DFT results

[PBEsol] β-Si3N4 in P63/m, started as P63: energy relative to the P31c structure = -0.32 meV/atom